Computed values

Task: estimate the r2SCAN+D3(BJ) result for a V_F^0 center in RhF3 (space group No. 227) (32-atom supercell, F-rich conditions).
Answer: formation energy E_f 4.4 eV

Task: estimate the rev-vdW-DF2 result for a Te_S^0 center in Hf3S2Se2Te2 (space group No. 5) (relative to the pure elements, supercell of 27 atoms).
Answer: formation energy E_f 1.4 eV